Calculations on the (100) Co1 Na3 O2 surface (space group P42/mnm) (slab thickness = 13.9 Å) with DFT (LDA) yield a net magnetic moment μ of 0.33 μB per atom.

Calculations on L21 MnRh2Al with hybrid DFT (HSE06) yield a net magnetic moment μ of 1.18 μB per atom.

Calculations on the (110) Ni4 Pd1 surface (space group I4/m) (slab thickness = 12.0 Å) with DFT (r2SCAN) yield a net magnetic moment μ of 0.72 μB per atom.

With DFT-PBEsol, we obtain for a slab cut parallel to the (10-10) plane of Al1 Co3 Sc2 (around 9 Å in thickness, indices relative to the ordered structure's axes) a net magnetic moment μ of 0.08 μB per atom.

Calculations on the (11-20) surface of BaRuPtO6 (space group P312) (5.3 Å film) with DFT (r2SCAN) yield a net magnetic moment μ of 0.00 μB per atom.

With DFT (r2SCAN), we obtain for the (11-20) Cl1 H1 Ni1 O1 surface (space group P63mc) (slab thickness = 5.0 Å) a net magnetic moment μ of 0.50 μB per atom.

Calculations on the (10-10) Fe1 Ga3 Mg2 surface (space group P63/mmc) (slab thickness = 4.5 Å) with HSE03 yield a net magnetic moment μ of 0.48 μB per atom.

With hybrid DFT (HSE06), we obtain for the (110) surface of Co3Al2Si (space group P4/mmm) (5.9 Å film) a net magnetic moment μ of 0.60 μB per atom.

With DFT (r2SCAN), we obtain for the (010) Co1 Cu7 surface (space group P21/m) (slab thickness = 3.7 Å) a net magnetic moment μ of 0.23 μB per atom.

With hybrid DFT (HSE06), we obtain for the (110) Al2 Co1 Ni2 Pt1 surface (space group P4mm) (slab thickness = 4.0 Å) (remark: doubtful: the cells may be in different spin or electronic states, so their differences needn't come from the stated change) a net magnetic moment μ of 0.48 μB per atom.

With DFT (r2SCAN), we obtain for a slab cut parallel to the (11-20) plane of Ir2 O6 Y1 (around 10 Å in thickness, indices relative to the ordered structure's axes) (remark: not the ground state) a net magnetic moment μ of 0.11 μB per atom.

With hybrid DFT (HSE06), we obtain for a slab cut parallel to the (001) plane of Au1 Te4 Y5 (ca. 9 Å thick, in the ordered crystal's own setting, outermost Y sites occupied by Gd) a net magnetic moment μ of 2.51 μB per atom.

Calculations on the (100) Mn1 Sb2 Sr1 surface (space group P4/nmm) (slab thickness = 8.7 Å) with DFT-PBEsol (remark: not the ground state) yield a net magnetic moment μ of 0.62 μB per atom.

With DFT (LDA), we obtain for Cr2 Cu1 Se4 (space group Fd-3m) a net magnetic moment μ of 0.72 μB per atom. In the lab, Cr2 Cu1 Se4 (Fd-3m) shows a saturation moment per atom of 0.706 μB (normal spinel).

Calculations on Co4 Fe1 Ni2 Pd1 (space group Pm) with DFT (r2SCAN) yield a net magnetic moment μ of 1.50 μB per atom.

With hybrid DFT (HSE06), we obtain for Am2AsP (space group P4/mmm) a net magnetic moment μ of 3.00 μB per atom.